formula, symmetry, case, method, cross-section at the first peak of the O K edge by the Bethe-Salpeter equation [Mb]
Ag5(PO4)Se, P4/nmm, -, the Bethe-Salpeter equation for an X-ray absorption spectrum (on r2SCAN's bands), 0.81
(NO)(BF4), P212121, element: O, the Bethe-Salpeter equation for an X-ray absorption spectrum (on r2SCAN's bands), 9.90
CuNOF6, C2, -, the Bethe-Salpeter equation for an X-ray absorption spectrum (on r2SCAN's bands), 4.87
(OF2)(PF5), P1, -, the Bethe-Salpeter equation for an X-ray absorption spectrum (on r2SCAN's bands), 10.06
RuOCl4, I4, -, the Bethe-Salpeter equation for an X-ray absorption spectrum (on r2SCAN's bands), 6.09
(NO)(PF6), P1, -, the Bethe-Salpeter equation for an X-ray absorption spectrum (on r2SCAN's bands), 9.84
POF3, P-3m1, -, the Bethe-Salpeter equation for an X-ray absorption spectrum (on r2SCAN's bands), 2.28